HSE06 hybrid DFT run on γ-InSe (space group R3m, No. 160), silicon-for-selenium substitution (SiSe), 3a site, CN = 3 (In), d_avg = 2.65 Å finished: distance from the Si atom to its nearest neighbour, In (charge 0) = 2.53 Å, displacement of the Si atom from the lattice site (charge 0) = 0.20 Å, distance from the Si atom to its nearest neighbour, In (charge -1) = 2.54 Å, displacement of the Si atom from the lattice site (charge -1) = 0.12 Å
DD-RSH-CAM run on zincblende InP, silicon-for-phosphorus substitution (SiP) finished: distance from the Si atom to its nearest neighbour, In (charge +1) = 2.53 Å, displacement of the Si atom from the lattice site (charge +1) = 0.05 Å, distance from the Si atom to its nearest neighbour, In (charge 0) = 2.54 Å, displacement of the Si atom from the lattice site (charge 0) = 0.02 Å